With PBEsol, we obtain for BeZnCuGaS4 (space group #82) a bulk modulus of 88 GPa.
With PET-MAD-S 1.6 (machine-learned potential), we obtain for SrCaInN (space group #63) (remark: without LO-TO splitting) a top optical phonon of 427 cm-1.
With HSE06, we obtain for a Bi-on-Se substitution in AgInSe2 (space group #166) (1 out of 26) (remark: doubtful: it includes the strain energy of another functional's geometry) a substitution energy of 2.13 eV.
With r²SCAN, we obtain for a neutral vacancy on the Mn sublattice in Mg2MnRh3 (space group #123) (pure-element reservoirs, 24-atom supercell) a defect formation energy of 2.91 eV.
Calculations on a Se-on-N substitution (site 2 of 5) in Hf3ZrTiN5 (space group #160) (1 out of 20) with vdW-DF3-opt1 yield a density of states within about 0.4 eV of the Fermi level of 0.341 states/eV per atom.
Calculations on TiW2NbO8 (space group #65) with HSE06 (remark: doubtful: it includes the strain energy of another functional's geometry) yield an energy of formation of -2.32 eV/atom.
Calculations on the (100) surface of SnGe4C (space group I-4m2) (5.7 Å film, hydrogen-capped) with HISS (remark: doubtful: this k-mesh is coarse for a metal) yield an electron affinity of 3.67 eV.
Calculations on a neutral vacancy on the Ir sublattice (next to 12 Ir) in Ir3Pt (space group #123) (48-site supercell) with r²SCAN yield a mean outward shift of the defect site's first shell of neighbours of -0.054 Å and a largest shift of a host atom of 0.070 Å.
Calculations on neutral Cu at an interstitial site in CaInAlF6 (space group #149) (27-site supercell) with PBEsol yield a net spin moment of the cell of 1 μB and a largest spin moment on one atom of 0.180 μB.
Calculations on a La-on-Sr substitution in Sr2Pd4InAs3 (space group #21) (1 out of 6) with optB88-vdW yield a density of states within about 0.4 eV of the Fermi level of 0.536 states/eV per atom.
With PBEsol, we obtain for ZrNiSi2 (space group #63) an elastic Debye temperature of 485.2 K.
With PBEsol, we obtain for the (001) surface of Ca2FeN2 (space group C2/m) (16.9 Å film) (remark: not the ground state) a work function of 1.70 eV.